Computed values

compound & method & remark & thermochemical threshold Eth(0 K) [eV] \\
\hline
gas-phase reaction e + Nb(SH) → SH⁺ + Nb + 2e & CCSD(T)//ωB97X-D3(BJ) & not checked against measurements & 13.91 \\
the gas-phase dissociative electron attachment e⁻ + Rh(C2H4)2 → Rh(C2H4)⁻ + C2H4 & B2GP-PLYP-D3(BJ)//ωB97X-D3(BJ) & not checked against measurements & 1.26 \\
the gas-phase dissociative ionization e⁻ + SeOF2 → SeF2 + O⁺ + 2 e⁻ & ωB97M-V//ωB97X-D3(BJ) & not checked against measurements & 18.19 \\
gas-phase dissociative ionization e⁻ + AuMe(PH3) → AuMe⁺ + PH3 + 2 e⁻ & B2GP-PLYP-D3(BJ)//ωB97X-D3(BJ) & not checked against measurements & 10.98 \\